Within r²SCAN with HSE06 band edges, an Al-on-S antisite (Al$_{S}$) in CaAl$_4$S$_7$ (Pmn2$_1$, no. 31) (Wyckoff 4b, (x, y, z) = (0.24, 0.82, 0.35)) (remark: further charges may be stable) is found to have an unpaired-spin count for q = +3 of 0.00, an unpaired-spin count for q = +1 of 0.00, an unpaired-spin count for q = -1 of 0.00, an unpaired-spin count for q = -2 of 1 and an unpaired-spin count for q = -3 of 0.00.
Cr in an interstitial position (Cr$_{i}$) in C-type Sc$_2$O$_3$ was studied in r²SCAN with HSE06 band edges (remark: further charges may be stable), where its unpaired-spin count for q = +5 equals 1, its unpaired-spin count for q = +4 equals 2, its unpaired-spin count for q = +3 equals 3, its unpaired-spin count for q = +1 equals 1 and its unpaired-spin count for q = 0 equals 0.00.
Within r²SCAN with HSE06 band edges, F on the O site (F$_{O}$) in Na$_2$MgSi$_5$O$_{12}$ pyroxene (at (x, y, z) = (0.19, 0.49, 0.9), Wyckoff 4g) is found to have an unpaired-spin count for q = +1 of 0.00, an unpaired-spin count for q = 0 of 1 and an unpaired-spin count for q = -1 of 0.00.
Within r²SCAN with HSE06 band edges, a Cu-on-As antisite (Cu$_{As}$) in Cu$_6$Hg$_3$As$_4$S$_{12}$ (R3, no. 146) (Wyckoff 9b, (x, y, z) = (0.17, 0.12, 0.99)) (remark: further charges may be stable) is found to have an unpaired-spin count for q = -1 of 1 and an unpaired-spin count for q = -2 of 0.00.
Interstitial O in MgSeO4 (Pnma) was studied in r²SCAN with HSE06 band edges, where its unpaired-spin count for q = +2 equals 0.00, its unpaired-spin count for q = +1 equals 1, its unpaired-spin count for q = 0 equals 0.00 and its unpaired-spin count for q = -2 equals 0.00.
Li on the Zn site (Li$_{Zn}$) in ZnInGaO$_4$ (Cmcm, no. 63) was studied in r²SCAN with HSE06 band edges (remark: further charges may be stable), where its unpaired-spin count for q = 0 equals 1 and its unpaired-spin count for q = -1 equals 0.00.
Within r²SCAN+rVV10 with HSE06 band edges, Zr on Sc's site in Rb2TbScTe4 (P2/m) is found to have an unpaired-spin count for q = +1 of 0.00, an unpaired-spin count for q = 0 of 1 and an unpaired-spin count for q = -1 of 2.
The Sb vacancy (V$_{Sb}$) in RhSbP (P2$_1$/c, no. 14) was studied in r²SCAN with HSE06 band edges (remark: further charges may be stable), where its unpaired-spin count for q = 0 equals 1.
Within r²SCAN with HSE06 band edges, K on the Ba site (K$_{Ba}$) in alpha-BaHf(PO$_4$)$_2$ (remark: further charges may be stable) is found to have an unpaired-spin count for q = 0 of 1 and an unpaired-spin count for q = -1 of 0.00.
Within r²SCAN with HSE06 band edges, interstitial Sc in Sc4In2O9 (P-3c1) (remark: further charges may be stable) is found to have an unpaired-spin count for q = +3 of 0.00, an unpaired-spin count for q = +2 of 1 and an unpaired-spin count for q = +1 of 0.00.
Mg on the Sc site (Mg$_{Sc}$) in La$_2$ScAlO$_6$ (P2$_1$/c, no. 14) was studied in r²SCAN with HSE06 band edges, where its unpaired-spin count for q = +1 equals 0.00, its unpaired-spin count for q = 0 equals 1 and its unpaired-spin count for q = -1 equals 0.00.
Within r²SCAN+rVV10 with HSE06 band edges, S vacancy in InGaS3 (Cmc21) (site 4a at 0 0.06 0.71) (remark: further charges may be stable) is found to have an unpaired-spin count for q = +2 of 0.00, an unpaired-spin count for q = 0 of 0.00, an unpaired-spin count for q = -1 of 1 and an unpaired-spin count for q = -2 of 0.00.
Within r²SCAN with HSE06 band edges, a Ta interstitial (Ta$_{i}$) in Ta$_2$Pt$_3$Se$_8$ (Pbam, no. 55) (remark: further charges may be stable) is found to have an unpaired-spin count for q = +3 of 2 and an unpaired-spin count for q = +2 of 3.
Interstitial Sn in alpha-SnO (P4/nmm) was studied in r²SCAN+rVV10 with HSE06 band edges (remark: further charges may be stable), where its unpaired-spin count for q = +2 equals 0.00 and its unpaired-spin count for q = +1 equals 1.
Within r²SCAN with HSE06 band edges, interstitial O in Fr2ZrW3O12 (C2) is found to have an unpaired-spin count for q = +3 of 1, an unpaired-spin count for q = +2 of 0.00, an unpaired-spin count for q = +1 of 1, an unpaired-spin count for q = 0 of 0.00 and an unpaired-spin count for q = -2 of 0.00.
Within r²SCAN with HSE06 band edges, the Si vacancy (V$_{Si}$) in Ag$_4$CdSi$_2$S$_7$ (Cc, no. 9) (Wyckoff position 4a (0.14, 0.19, 0.72)) is found to have an unpaired-spin count for q = +2 of 0.00, an unpaired-spin count for q = +1 of 1, an unpaired-spin count for q = 0 of 0.00, an unpaired-spin count for q = -1 of 1, an unpaired-spin count for q = -2 of 0.00 and an unpaired-spin count for q = -4 of 0.00.